Simulation summary

Within GGA-PBEsol, diffusion of interstitial Zn in c-elemental silicon (path: the lowest for long-range travel, charge 0) (remark: the same calculation in r2SCAN missed its lab check) is found to have an activation volume for migration (positive when the barrier increases with pressure) of 1.7 Å^3, a strain derivative of the migration barrier for biaxial strain in the (001) plane (tensile positive) of -12 meV/%, a (∂E_m/∂ε)_min over orientations, uniaxial stress along [110], tension positive of -59 meV/% and a maximum strain derivative of the migration barrier over orientations, uniaxial stress along [110] (tensile strain positive) of 48 meV/%.
Within ωB97M-V//ωB97X-D3(BJ), the gas-phase dissociative ionization e⁻ + InH(OtBu) → In(OtBu)⁺ + H + 2 e⁻ (remark: not checked against measurements) is found to have a thermochemical threshold E_th(0 K) of 9.06 eV.
The reaction Ru(PhEt)(Et-chd) → Ru(PhEt)* + Et-chd* (Ru(PhEt)(Et-chd) = (1-ethyl-1,4-cyclohexadiene)(ethylbenzene)ruthenium) at a full inhibitor layer of ethanol (bound by EtOH → C2H5O* + ½ H2; 5.7 per nm²), less one molecule per cell, on clean (0001) facet of Ru (1.57 nm² cell) was studied in optB88-vdW//r2SCAN+rVV10 (remark: not checked against measurements; the inhibitors move aside, over an unknown barrier; the top may be a constrained point on the way into the layer), where its apparent barrier (transition state vs. separated reactants) equals 1.00 eV and its inhibitor-induced shift in transition-state energy (inhibited minus uninhibited surface, each at its best site) equals 2.82 eV.
Within r²SCAN, B migration by the interstitial mechanism in NiSi [Pnma] (at the highest saddle for diffusion along [100], B next to 3 Si and 3 Ni) is found to have a Bader charge on B of -1.24 e and a V_Bader(B) of 10.1 Å^3.
Within r2SCAN-D4//ωB97X-D3(BJ), the SiF₂I + Br⁺ + 2e⁻ channel in the electron ionization of gas-phase SiF₂BrI (remark: not checked against measurements) is found to have a thermochemical threshold E_th(0 K) of 15.75 eV.
MoO2Cl2 adsorbed on a full inhibitor layer of 1-hexyne (bound by BuCCH → C6H9* + ½ H2; 5.9 per nm²) on clean (110) facet of Mo (1.54 nm² cell) was studied in optB88-vdW//r2SCAN+rVV10 (remark: not checked against measurements), where its non-dissociative adsorption energy (negative if bound) equals -0.54 eV.
Within rev-vdW-DF2, adsorbed SiF on the Ru/Si-terminated (110) surface of CsCl-type RuSi is found to have a nearest-neighbour Si_ads–Ru_surf distance of 2.29 Å, a shortest bond from adsorbate Si to surface Si of 2.80 Å and a F–Si bond length in the adsorbate of 1.60 Å.
the gas-phase ligand exchange Ru(C2H5)Cp(CO)2 + SiH2Cl2 → RuCpCl(CO)2 + SiH2ClCH2CH3 was studied in PW6B95-D3(BJ)//ωB97X-D3(BJ) (remark: not checked against measurements), where its 298 K reaction enthalpy equals -7.6 kJ/mol.
Within G0W0@r2SCAN + r2SCAN relaxation energies, C on Zr's site in HfZrO4 [P21] (an ordered alloy) (remark: the host's gap may be too narrow; the carriers probably lie mostly on the host's atoms; not converged with the cell's size; not checked against measurements) is found to have an E(−2/0) - E_VBM of 4.21 eV.
Within PBE0-D3(BJ), the gas-phase reaction SiMe3(NH2) → SiMe3 + NH2 (remark: not checked against measurements) is found to have a ΔH_diss(298 K) of the bond of 434.2 kJ/mol and a reaction entropy at 298 K and 1 bar of 156 J/(mol K).
Within GGA-PBEsol, wurtzite AlN alloyed with Be at 8.33% of the metal sites and O at 8.33% of the non-metal sites (stress-free, one quasi-random Al44Be4N44O4 cell) (remark: not checked against measurements) is found to have an a lattice parameter of 3.098 Å and a c of 4.938 Å.
Within r2SCAN on r2SCAN+rVV10 geometries, a Hf atom (bonded to O and 11 C) of gaseous methoxo(methyl)bis(methylcyclopentadienyl)hafnium (Hf(MeCp)2Me(OMe)) (isolated molecule) is found to have a ground-state QTAIM charge of Hf of 2.21 e and a net Bader charge of the core-ionized hafnium atom, core-hole charge included of 2.12 e.
gas-phase SiH₂Cl₂ activation by Mo(CO)₅ through oxidative addition to yield Mo(SiH₂Cl)Cl(CO)₅ was studied in r2SCAN-D4//ωB97X-D3(BJ) (remark: the same calculation in ωB97M-V missed its lab check on transition metals' reaction enthalpies), where its 298 K reaction enthalpy equals 5.5 kJ/mol.
ScRh3 [Pm-3m] (r2SCAN structure) was studied in LAK, where its ballistic-limit conductance per cross-sectional area, current crossing the (001) plane equals 1.00 ×10¹⁵ S/m², its ballistic-limit conductance per cross-sectional area, current crossing the (110) plane equals 0.960 ×10¹⁵ S/m² and its ballistic-limit conductance per cross-sectional area, current crossing the (111) plane equals 0.965 ×10¹⁵ S/m².
the gas-phase dissociative ionization e⁻ + GaMe2(OCH2CF3) → GaMe2⁺ + OCH2CF3 + 2 e⁻ was studied in r2SCAN-D4//ωB97X-D3(BJ) (remark: not checked against measurements), where its thermochemical threshold E_th(0 K) equals 10.11 eV.
Within r2SCAN-D4/SMD//B3LYP-D4, the aqueous cleavage of the Si-C bond of Si(OH)3-C2H5 (a cluster model of a low-k film, as made or after a plasma) by HF (3 further explicit waters, etchant at 1 mol/L, associative path) (remark: this method missed its lab check) is found to have a free energy of activation ΔG_act (25 °C, max. rise from reactants or any prior minimum) of 146.9 kJ/mol and a log10 of the per-bond transition state theory rate in s⁻¹ at 25 °C in 1 M etchant of -12.9.
A Ga atom (bonded to 4 O at 1.83 to 1.87 Å) in In-Ga-Zn oxide (amorphous, 2:1:1 metal atomic ratio) (defect-free, quenched sample 2) was studied in r2SCAN with semicore states (remark: such values missed their lab check; a learned potential made the glass), where its ⁷¹Ga quadrupole coupling constant (C_Q) equals -12.4 MHz.
Within GGA-PBEsol, rutile TiO2 with 1 Gd for Ti and 1 interstitial H in 8 formula units (lowest arrangement found, stress-free, space group P1, the ideal rutile cell's axes a ≤ b, single domain at 0 K and fixed strain) (remark: the same calculation in r2SCAN+rVV10 missed its lab check; the cell is polar, so this may be a frozen ferroelectric's response; undoped rutile TiO2 comes out much too soft) is found to have a relative permittivity ε_r in the c direction from the D–E chord between ±1 MV/cm of 69.9, a P(1 MV/cm) − P(0) along c in the stiffer sense of 5.94 μC cm⁻², a U_stored (1 MV/cm, E ∥ c, stiffer polarity) of 2.91 J/cm³, a P_ind (1 MV/cm, c axis, softer polarity) of 6.27 μC cm⁻² and a capacitive energy density at a c-axis field of 1 MV/cm (dielectrically softer polarity) of 3.15 J/cm³.
Within optB88-vdW//rev-vdW-DF2, CuAl(110) [C2/m] (outer planes as cut: Cu/Cu/Cu/Al at depths of 0.0/0.4/0.8/1.0 Å, axes: 12.1 × 4.1 × 6.9 Å) (remark: not checked against measurements) is found to have a surface energy (at mid-range chemical potentials) of 1.80 J/m².
NaPd3H2 [Cmmm] (r2SCAN structure, axes c < a < b) was studied in GGA-PBEsol, where its mean Fermi velocity v_F equals 6.04 ×10⁵ m/s.
gaseous PhNHMe (name: N-methylaniline) was studied in ωB97M-V//ωB97X-D3(BJ), where its carbon 2p content of the orbital vacated by vertical electron removal equals 61 %, its nitrogen 2p content of the orbital vacated by vertical electron removal equals 33 % and its root-mean-square (RMS) radius of the orbital from which the electron is removed in vertical ionization equals 2.1 Å.
CoH(PF₃)₂* → Co(PF₃)₂* + H* on the Si-terminated CoSi₂(111) surface was studied in optB88-vdW//rev-vdW-DF2 (remark: this method puts whole depositions too far uphill), where its ΔE of reaction with adsorbates at infinite separation equals -0.35 eV.
Within a collision-limit estimate on ωB97M(2)//PBE0-D3(BJ), the gas-phase reaction ScH3 → ScH2 + H (remark: not checked against measurements) is found to have an upper-limit estimate of log10(k_∞ / s⁻¹) at T = 200 °C of -15.8, an upper-limit estimate of log10(k_∞ / s⁻¹) at T = 300 °C of -10.2 and an upper-limit estimate of log10(k_∞ / s⁻¹) at T = 400 °C of -6.2.
Na₂HgPb [Cmcm] (r2SCAN structure, axes c < b < a) was studied in LAK, where its ρλ along the a axis at constant λ equals 171 ×10⁻¹⁶ Ω m², its resistivity–mean free path product for transport along b, constant-λ approximation equals 96.2 ×10⁻¹⁶ Ω m², its c-axis ρ₀λ figure of merit in the constant-mean-free-path approximation equals 60.1 ×10⁻¹⁶ Ω m² and its resistivity times electron mean free path (same λ for all states, from the directional mean of the conductivity) equals 91.2 ×10⁻¹⁶ Ω m².
Within LC-ωPBE-D3(BJ)/SMD//B3LYP-D4 with no outer waters and a literature proton hydration energy, the aqueous half-reaction [Ru(C3H4N2)(H2O)5]³⁺ + e⁻ ⇌ [Ru(C3H4N2)(H2O)5]²⁺ (ligand, in any protonation state: imidazole) (remark: the same calculation in ωB97M-V/SMD missed its lab check; the method's mean absolute error on like measurements is 0.44 V) is found to have a standard reduction potential E° versus the standard hydrogen electrode of 0.67 V.
Within ωB97X-D3(BJ), gaseous La(NH2)3⁺ (doublet, cation of: triamidolanthanum) is found to have a minimum La–N distance between central atom and ligand of 2.216 Å, a maximum centre-to-ligand La–N distance of 2.372 Å, a smallest nitrogen–lanthanum–nitrogen angle of 64 deg and a largest ∠N–La–N of 105 deg.
Within r²SCAN, a Ga atom (with a share of the trapped electrons; neighbours O at 1.86, 1.87 and 1.88 Å; nearest metal Zn at 2.54 Å; 1.76 Å from the defect) at an O vacancy (charge 0; the missing O was bonded to 2 Ga and 1 Zn; nearest metals Zn at 1.6 Å, Ga at 1.8 Å, Ga at 1.8 Å, Zn at 3.2 Å and In at 3.4 Å) in amorphous InGaZnO4 (cooled at 270 K/ps) (remark: such values missed their lab check; a learned potential made the glass) is found to have a ⁷¹Ga quadrupole coupling constant (C_Q) of -15.5 MHz and a η (EFG) of 0.61.
the elementary step PF₂O* + * → PF₂* + O* on Pt(111) was studied in optB88-vdW//rev-vdW-DF2 (remark: the same calculation in rev-vdW-DF2 missed its lab check), where its energy barrier for the surface reaction from the adsorbed initial state equals 2.11 eV.
the reaction Ni(CH2CHCH)(Cp)* → Ni(Cp)* + CH2CHCH* on Si-terminated NiSi2(111) was studied in optB88-vdW//rev-vdW-DF2 (remark: the same calculation in rev-vdW-DF2 missed its lab check; DFT didn't follow the whole path), where its energy barrier for the surface reaction from the adsorbed initial state equals 0.20 eV.
missing O atom with H added, near the boundary of amorphous SiO₂ on amorphous InGaZnO₄ (1.6 Å into the amorphous SiO2 from interface 1) was studied in HSE (remark: one site in one model; one charge is only metastable; the passivant doesn't stay bonded at the defect; an unsure charge correction; this method missed its lab check), where its thermodynamic charge-state transition energy (+3/+1) measured from the valence band top of amorphous InGaZnO₄ equals 2.73 eV.
Co substituting for Mo at the (112)[1-10] symmetric tilt grain boundary in C11b MoSi2 (one solute atom per 0.82 nm²) was studied in GGA-PBEsol (remark: not checked against measurements), where its Rice-Wang change in work of separation per solute atom, solute left in its as-cleaved position (negative if embrittling) equals -1.43 eV.
A full inhibitor layer of butanethiol (bound by BuSH → C4H9S* + H*, opening a bond of the surface) on amorphous SiO₂ dried to 1.4 free OH per nm², with strained Si atoms exposed (1.45 nm² cell, 0.7 molecules per nm²) was studied in r2SCAN+rVV10 (remark: one more molecule would fit; one patch of a glass that a learned potential made; sensitive to the site; the slab has a lower form), where its mean S-Si bond length to the surface equals 2.10 Å, its mean Bader charge summed over the atoms of a molecule's largest adsorbed fragment equals -0.68 e and its inhibitor-induced change in the dipole moment of the cell, relative to the uninhibited surface, positive if its positive end points away from the surface equals -0.03 e Å.